Calculations on C substituting for N (site 4 of 8) in Si3Ge3N8 (space group Cc) (1 in 16) with MACE-MPA-0+D3(BJ) (machine-learned potential) yield an energy of substitution of 2.81 eV.

Calculations on a P-for-Se substitution (site 2 of 4) in trigonal Cd3Hg3S2Se4 (space group P3m1, no. 156) (1 of 12 replaced) with DFT-r2SCAN yield an energy of substitution of 1.53 eV.

With DFT-r2SCAN, we obtain for Hf substituting for Ba in BaCuZnAs2 (space group I-4m2) (1 in 5) (remark: doubtful: it includes the strain energy of another functional's geometry) an energy of substitution of 1.62 eV.

Calculations on Cl substituting for S (next to 1 Mo and 2 Ti) in TiMo2TaS8 (space group Pmm2) (1 in 32) with r²SCAN+D3(BJ)-ATM (remark: doubtful: it includes the strain energy of another functional's geometry) yield an energy of substitution of -1.05 eV.

Calculations on a Ta-for-W substitution in orthorhombic RuWO5 (space group Pmma, no. 51) (1 of 4 replaced) with DFT-r2SCAN (remark: doubtful) yield an energy of substitution of -2.51 eV.

With DFT-PBEsol, we obtain for an In-for-Zn substitution in orthorhombic MgZn2Te3 (space group Imm2, no. 44) (1 of 10 replaced) (remark: doubtful) an energy of substitution of 1.08 eV.

Calculations on Rh substituting for Fe in FeAs2 (space group Pnnm) (1 in 8) with DFT (LDA) (remark: doubtful: it includes the strain energy of another functional's geometry) yield an energy of substitution of -0.14 eV.

Calculations on a Ce-for-Sn substitution (site 1 of 3) in monoclinic Sn3GeSi2N8 (space group Pm, no. 6) (1 of 6 replaced) with MACE-MPA-0 (machine-learned potential) yield an energy of substitution of -2.71 eV.

With DFT (LDA), we obtain for a Zn-for-Li substitution (site 1 of 3) in cubic Li2MgSi (space group P-43m, no. 215) (1 of 16 replaced) (remark: doubtful: it includes the strain energy of another functional's geometry) an energy of substitution of 0.86 eV.

Calculations on a Sc-for-Nb substitution in trigonal TaNbC (space group P3m1, no. 156) (1 of 9 replaced) with DFT-PBEsol yield an energy of substitution of 0.47 eV.

Calculations on a C-for-N substitution in cubic Ge3N4 (space group I-43d, no. 220) (1 of 16 replaced) with DFT-PBEsol yield an energy of substitution of 2.50 eV.

Calculations on a Sn-for-Al substitution in orthorhombic Al2Cu (space group Immm, no. 71) (1 of 18 replaced) with DFT-PBEsol yield an energy of substitution of 0.85 eV.